First-principles data

Crystal  System  Method  Remark  Estimated final outward KE of ejected F following a recoil of 9.392 eV [eV]  Estimated final outward KE of ejected F following a recoil of 10.14 eV [eV]
F/Al(110) at a coverage of 13.3 atoms/nm²  recoil ejection of F from the surface, 0.90 nm² slab at 0 K, outermost F launched along the outward normal, 1 bond to substrate Al  r²SCAN molecular dynamics  not checked against measurements  0.61  1.31